Simulation summary

## ordered Al0.25Ga0.75P0.5As0.5 (Pm, #6)
GFN1-xTB (tight binding) results
mixing energy relative to Al2PAs and Ga2PAs in the Pmc21 structure: -25.98 meV atom⁻¹